Computed values

| Crystal | Symmetry | Method | Theoretical energy gap including spin-orbit interaction [eV] |
|---|---|---|---|
| Ti2TaP6TeO24 | R3 | r2SCANh | 2.35 |
| KTl5In6Se12 | P4/nbm | HSE06 | 1.08 |